When MgZr3Pt2PdAl2 (Amm2) is calculated with GGA-PBEsol, the lowest optical phonon at the zone centre (negative if imaginary) is 98.63 cm⁻¹.

When Al$_4$Co$_2$PtRu (R$\bar{3}$m) is calculated with GGA-PBEsol, the lowest optical phonon at the zone centre (negative if imaginary) is 114.7 cm⁻¹.